HSE06-D3(BJ)//r2SCAN+rVV10 predicts that the reaction Ti(CH3)2* + F* + CH4(g) → Ti(CH3)3* + HF(g) at a top Ti atom (originally bonded to 4 O and 2 F) on anatase TiO$_{2}$(101) fluorinated to 10.3 F per nm² (periodic surface cell, 1.16 nm² in area) (remark: not checked against measurements; a state may be metastable) has a ΔE of ligand uptake of 3.75 eV.
r2SCAN+rVV10 predicts that the reaction Si* + H(Me2amd)(g) → Si(Me2amd)* + H* (on O) (Me2amd = N,N'-dimethylacetamidinate) at a top Si atom (originally bonded to 4 O) on amorphous SiO$_{2}$ (1.4 free OH per nm²) (periodic surface cell, 1.45 nm² in area) (remark: not checked against measurements; a state may be metastable; one patch of a glass that a learned potential made; the site is in a strained three-membered ring; the surface is metastable, as it has a lower form) has a ΔE of ligand uptake of -1.63 eV.
HSE06-D3(BJ)//r2SCAN+rVV10 gives the reaction Zr* + F* + Ga(NMe2)3(g) → Zr(NMe2)* + GaF(NMe2)2(g) at a top Zr atom (originally bonded to already come out onto the surface, 6.4 Å from its site, and has 6 F) on fluorinated monoclinic ZrO2(-111), with 18.0 F per nm² (in a rebuilt form of the surface, 1.33 nm² cell) (remark: not checked against measurements; includes a rearrangement of the surface; the surface has many rebuilt forms, and lower ones may exist; the surface is metastable, as it has a lower form) a ΔE of ligand uptake of 0.03 eV.
rev-vdW-DF2//r2SCAN+rVV10 predicts that the reaction Hf* + NH3(g) → Hf(NH3)* at a top Hf atom (originally bonded to 4 O and 3 Cl) on chlorinated m-HfO$_{2}$($\bar{1}$11) with 9.2 Cl/nm² (periodic surface cell, 1.31 nm² in area) (remark: not checked against measurements; includes the strain of a crowded layer; may include a rearrangement of the surface) has a ΔE of ligand uptake of -1.80 eV.
RPBE//r2SCAN+rVV10 predicts that the reaction Hf(acac)2* + F* + Hacac(g) → Hf(acac)3* + HF(g) at a top Hf atom (originally bonded to 6 F) on non-crystalline HfF$_{4}$ (periodic surface cell, 1.39 nm² in area) (remark: not checked against measurements; a state may be metastable; crowded by its periodic images; includes a rearrangement of the surface; one site of one small amorphous model) has a ΔE of ligand uptake of 1.51 eV.
RPBE//r2SCAN+rVV10 gives the reaction Al* + F* + HCOOH(g) → Al(HCOO)* + HF(g) at a top Al atom (originally bonded to 2 O and 2 F) on amorphous Al2O3 with 7.2 F per nm² (1.11 nm² cell) (remark: not checked against measurements; one patch of a glass that a learned potential made; the surface is metastable, as it has a lower form) a ΔE of ligand uptake of -0.09 eV.
HSE06-D3(BJ)//r2SCAN+rVV10 predicts that the reaction Hf(C2H5)3* + F* + Zn(C2H5)2(g) → Hf(C2H5)4* + ZnF(C2H5)(g) at a top Hf atom (originally bonded to 6 F) on HfF4(100) (1.52 nm² cell) (remark: not checked against measurements) has a ΔE of ligand uptake of 2.94 eV.
RPBE//r2SCAN+rVV10 gives the reaction Ga* + F* + Hdmae(g) → Ga(dmae)* + HF(g) (dmae = 2-dimethylaminoethoxide) at a top Ga atom (originally bonded to 3 F and 2 O) on surface-fluorinated β-Ga$_{2}$O$_{3}$(010), 11.6 F nm⁻² (periodic surface cell, 1.37 nm² in area) (remark: not checked against measurements; the surface is metastable, as it has a lower form) a ΔE of ligand uptake of -0.43 eV.
ωB97M-V//r2SCAN+rVV10 gives the reaction Li* + PMe3(g) → Li(PMe3)* at a top Li atom (originally bonded to 5 F) on LiF(100) (periodic surface cell, 1.18 nm² in area) (remark: not checked against measurements) a ΔE of ligand uptake of -0.42 eV.
rev-vdW-DF2//r2SCAN+rVV10 predicts that the reaction CoCl2(PMe3)* + PMe3(g) → CoCl2(PMe3)2* at the added Co atom (originally bonded to 3 Co) on Co(0001) + adatom (periodic surface cell, 1.31 nm² in area) (remark: not checked against measurements; a ligand lies nearer to the terrace than to the adatom; a state may be metastable) has a ΔE of ligand uptake of -1.14 eV.
r2SCAN+rVV10 predicts that the reaction Al* + F* + SiCl4(g) → AlCl* + SiFCl3(g) at a top Al atom (originally bonded to 5 F) on non-crystalline AlF$_{3}$ (periodic surface cell, 1.39 nm² in area) (remark: not checked against measurements; one site of one small amorphous model) has a ΔE of ligand uptake of -0.22 eV.
RPBE//r2SCAN+rVV10 gives the reaction Zn(py)* + pyridine(g) → Zn(py)2* (py = pyridine) at a top Zn atom (originally bonded to 5 F) on ZnF2(110) (1.65 nm² cell) (remark: not checked against measurements; a state may be metastable) a ΔE of ligand uptake of 0.21 eV.
r2SCAN+rVV10 gives the reaction Sn* + Hacac(g) → Sn(acac)* + H* (on O) at a top Sn atom (originally bonded to 5 O) on bare r-SnO$_{2}$(110) (r = rutile) (periodic surface cell, 1.29 nm² in area) (remark: not checked against measurements; sensitive to the slab's thickness) a ΔE of ligand uptake of -3.22 eV.
rev-vdW-DF2//r2SCAN+rVV10 gives the reaction Ir* + Hacac(g) → Ir(acac)* + 0.5 H2(g) at the added Ir atom (originally bonded to 3 Ir) on Ir(111) + adatom (periodic surface cell, 1.59 nm² in area) (remark: not checked against measurements; its electronic state is in doubt) a ΔE of ligand uptake of -1.73 eV.
rev-vdW-DF2//r2SCAN+rVV10 gives the reaction AgI* + PMe3(g) → AgI(PMe3)* at the added Ag atom (originally bonded to 3 Ag) on Ag(111) + adatom (periodic surface cell, 1.80 nm² in area) (remark: not checked against measurements) a ΔE of ligand uptake of -1.40 eV.
ωB97M-V//r2SCAN+rVV10 gives the reaction ScCl2* + F* + SiCl4(g) → ScCl3* + SiFCl3(g) at a top Sc atom (originally bonded to 5 F) on (100) ScF$_{3}$ at the fivefold site (periodic surface cell, 1.62 nm² in area) (remark: not checked against measurements; a state may be metastable) a ΔE of ligand uptake of -0.22 eV.